Simulation summary

AlN, substitutional niobium on the aluminum site (Nb_Al) by hybrid DFT (HSE06) -> maximum stable charge state 2 e
Mo(110) with adsorbed HBr by optB88-vdW//rev-vdW-DF2 (remark: the same calculation in rev-vdW-DF2 missed its lab check on binding energies) -> harmonic-oscillator adsorption free energy at 10 Pa, 200 °C 0.55 eV, harmonic-oscillator adsorption free energy at 10 Pa, 300 °C 0.76 eV, harmonic-oscillator adsorption free energy at 10 Pa, 400 °C 0.98 eV
amorphous InGaZnO4 of low density (5.24 g/cm³), In atom (neighbours O at 2.08, 2.12, 2.16, 2.16 and 2.22 Å; nearest metal Ga at 2.89 Å; 4.59 Å from the defect) at an O vacancy (charge +1; the missing O was bonded to 1 In and 2 Zn; nearest metals Zn at 2.0 Å, In at 2.2 Å, Zn at 2.9 Å, Ga at 3.1 Å and Ga at 3.3 Å) by LAK on r2SCAN geometries (remark: not checked against measurements; a learned potential made the glass; it may ionize in a larger cell; the isotropic part lacks core polarization; this form is never the stable one in HSE06) -> ¹¹⁵In isotropic hyperfine coupling constant 465 MHz, principal value of A(¹¹⁵In) with the smallest magnitude 460 MHz, A_mid(¹¹⁵In) (hyperfine principal value of intermediate magnitude) 461 MHz, largest-magnitude principal value of the ¹¹⁵In hyperfine tensor 473 MHz
the gas-phase dissociative ionization e⁻ + PH(OH) → PH⁺ + OH + 2 e⁻ by B2GP-PLYP-D3(BJ)//ωB97X-D3(BJ) (remark: not checked against measurements) -> thermodynamic threshold energy at 0 K 13.80 eV
SiH₃-covered Mo/Si-terminated tetragonal MoSi₂(110), supercell area of 1.25 nm² by rev-vdW-DF2 -> work function at a coverage of 0.8 per nm² 4.50 eV, mean net charge per adsorbate from Bader analysis, coverage 0.8 per nm² -0.21 e, work function at a coverage of 2.4 per nm² 4.52 eV, mean net charge per adsorbate from Bader analysis, coverage 2.4 per nm² -0.18 e, work function at a coverage of 3.2 per nm² 4.51 eV, mean net charge per adsorbate from Bader analysis, coverage 3.2 per nm² -0.18 e
Al(N(CH3)2)Cl2 adsorbed on Al-terminated θ-CuAl2(001) by rev-vdW-DF2 -> ZPE change on adsorption 0.03 eV, work function shift on adsorption at 1 adsorbate per 1.46 nm² 0.14 eV, maximum harmonic vibrational wavenumber of the adsorbate 3023 cm-1
Al on Pt(110) in pseudomorphic registry, film thickness 1 ML by r2SCAN+rVV10 (remark: the program warned about an electronic state; the slab's magnetism may be an artefact; includes a change of the substrate itself) -> vacuum level relative to the Fermi level 3.91 eV, min. distance, first deposited layer to substrate platinum atoms 2.46 Å, first-layer Bader charge per atom 1.96 e, top-layer spin magnetic moment per atom (Hirshfeld, absolute value) 0.00 μB
HBr-adsorbed Si(100) (θ = 3.4 HBr/nm², clean starting surface: p(2×2), buckled dimers), 1.18 nm² supercell by r2SCAN+rVV10 (remark: this method missed its lab check on level shifts) -> VBM position of the slab on the absolute vacuum scale -5.85 eV, LUMO level of the slab relative to vacuum -4.46 eV
B2 RhY by RPBE -> length of lattice vector a 3.464 Å; vs experiment: a = 3.41 Å (CsCl type, 298 K)
bare Ru(0001), reaction WF6 → WF5* + F*, 1.01 nm² cell, gas at 10 Pa by transition-state theory on rev-vdW-DF2//r2SCAN+rVV10 (remark: this method missed its lab check on sticking probabilities; a higher saddle may lie on the way) -> Arrhenius Ea of the reaction from the adsorbed state at 250 °C 0.08 eV, decadic logarithm of the rate coefficient in s⁻¹ for reaction out of the adsorbed state at 250 °C 12.1, log10(k_rev/s⁻¹) at 250 °C 8.9, base-10 logarithm of the per-site forward rate in s⁻¹ at 250 °C, assuming no reverse reaction 3.9
aqueous ligand exchange reaction [GeF₂(OH)₄]²⁻ + HF → [GeF₃(OH)₃]²⁻ + H₂O by ωB97M-V/SMD//B3LYP-D4 with 12 explicit outer waters plus a DLPNO-CCSD(T) correction found without them (remark: not checked against measurements, and ωB97M-V/SMD's mean absolute error on binding constants is 1.8 log units) -> decadic logarithm of Keq at 25 °C 6.6
N_O with added F near the a-Al₂O₃/a-InGaZnO₄ interface, distance from interface 1 into the amorphous InGaZnO₄: 2.5 Å by HISS (remark: one site in one model; includes a wider rearrangement of the stack; the same calculation in HSE06 missed its lab check) -> +2/+1 CTL referenced to the VBM of amorphous InGaZnO₄ 1.71 eV